First-principles data

Q: What does DFT-r2SCAN give for ZrPtS4 (P2/m)?
A: The computed minimum direct band gap is 1.038 eV.

Task: estimate the DFT-PBEsol result for CoCuTe4 (P21/c) (-1.5% biaxial strain in the (001) plane).
Answer: lattice constant a 6.312 Å, length of lattice vector b 6.229 Å, lattice parameter c 6.379 Å, crystal density 8.382 g/cm³, average nearest-neighbor distance ⟨dNN⟩ 2.534 Å and shortest bond length from Cu to its first coordination sphere 2.630 Å